Calculated properties

HfNbAg (1 0 0) surface [P4/nmm], 6.8 Å film by HSE => work function 3.64 eV
Ta5W (0 1 0) surface [Cmmm], 13.8 Å film by r²SCAN+SOC => work function 4.87 eV
MgYPt2, (110) film, about 7 Å thick, with Cd for the outermost Mg by HSE => work function 3.90 eV
Ag2Zn8Ga (1 0 0) surface [C2/m], 20.1 Å film by r²SCAN+D3(BJ)-ATM => work function 4.21 eV
Y4SiAs2Se [I-4m2], (100) surface, 5.7 Å film by r²SCAN+D3(BJ) => work function 3.82 eV
LaNiGeN [P4/nmm], (100) surface, 5.7 Å film by EV93 => work function 2.58 eV
AgZnGa, (11-20) film, about 9 Å thick, with Au for the outermost Ag by LDA => work function 4.79 eV
Ba3TcO6 (0 1 0) surface [C2/m], 9.0 Å film by r²SCAN => work function 2.87 eV